Computed values

non-crystalline HfO2 carrying 6.7 fluorine atoms per nm² of surface, N atom (bonded to 2 H and N, and to Hf of the surface; one of 2 alike) of intact adsorbed N2H4, surface coverage 0.84 nm⁻² by PBEsol ΔSCF on r2SCAN+rVV10 geometries (remark: its lab check passed, but had no case like this; one small patch, and a learned potential made the glass; the surface is metastable, as it has a lower form; a bond of the surface opens) -> core-level N 1s binding energy (from the vacuum level of the adsorbate-free surface, calibrated to one measured line) 407.41 eV